Computed values

a-P12Te88 (at.%) by r2SCAN with HSE06's shift (remark: a learned potential made the glass) => real part of the refractive index at 1550 nm 4.906